compound  symmetry  system  theory  remark  highest optical phonon frequency at Γ [1/cm]
NiCuAl₂  Cm  -  SevenNet-0 (machine-learned potential)  without LO-TO splitting  321
Na₂HfAs₂  P-3m1  -  DFT (PBEsol)  without LO-TO splitting  216
ordered Mg₀.₅Zn₀.₅Te₀.₂₅S₀.₇₅  Cm  -  r2SCAN meta-GGA  without LO-TO splitting  372
ZrPtPdZn  Imm2  on the lattice of ZrPtNiZn  DFT (PBEsol)  without LO-TO splitting  217